Computed values

Crystal	Space group	System	expt.	Theory	Remark	Surface energy [J m⁻²]
rock-salt InP	Fm-3m	(311) surface	InP (F-43m): surface energy 0.86 J/m² ((110) face, fracture surface energy)	r²SCAN	perhaps lowered by a distortion	0.5